First-principles data

Task: estimate the r2SCAN meta-GGA result for monoclinic Cu2NiCoLa2Si4 (P21/m, No. 11) ((2,2) superlattice).
Answer: density of states within about 0.4 eV of the Fermi level 0.483 states/eV per atom

Q: What does r2SCAN meta-GGA give for monoclinic SnNi2La2SiN2 (P21/m, No. 11) ((2,2) superlattice)?
A: The formation energy is -0.98 eV/atom.

Q: What does HSE06 hybrid DFT give for BaSrGaNbO6 (R-3m) (2 + 2 superlattice)?
A: The calculated band gap is 4.91 eV.

Task: estimate the AM05 result for trigonal AlHfTi6 (P-3m1, No. 164) ((2,2) superlattice).
Answer: density of states within about 0.4 eV of the Fermi level 1.183 states/eV per atom

Task: estimate the HSE06 hybrid DFT result for orthorhombic RhIrV2 (Cmmm, No. 65) ((1,1) superlattice).
Answer: formation energy -0.66 eV/atom

Task: estimate the r2SCAN meta-GGA result for LuScNi2Al4 (Amm2) (1 + 1 superlattice).
Answer: density of states within about 0.4 eV of the Fermi level 0.404 states/eV per atom

Task: estimate the r2SCAN meta-GGA result for trigonal InAu3Cu3Ag (P3m1, No. 156) ((2,2) superlattice).
Answer: density 13.06 g/cm³, mean distance to the nearest neighbour 2.656 Å, lattice constant a 5.724 Å, lattice constant c 8.998 Å, mean distance from Cu to its 12 nearest neighbours 2.764 Å and mean distance from Au to its 12 nearest neighbours 2.879 Å

Task: estimate the r²SCAN+D3(BJ)-ATM result for rhombohedral Cu2Pt3 (R-3m, No. 166).
Answer: density of states within about 0.4 eV of the Fermi level 0.758 states/eV per atom

Q: What does HSE06 hybrid DFT give for tetragonal TiRb2Cl5 (P4/mmm, No. 123)?
A: The largest spin moment on one atom is 0.892 μB.

Q: What does DFT (PBEsol) give for Mn10FeCo (Cmmm) (1 + 1 superlattice) (remark: doubtful)?
A: The mean distance from Fe to its 12 nearest neighbours is 2.443 Å.

Task: estimate the DFT (PBEsol) result for Cs2MoI3Br3 (P-3m1) (2 + 2 superlattice).
Answer: volume 36.8 Å³/atom

Q: What does DFT-LDA give for monoclinic RhNiTa2 (P2/m, No. 10) ((4,4) superlattice) (remark: doubtful: it includes the strain energy of another functional's geometry)?
A: The formation energy is -0.29 eV/atom.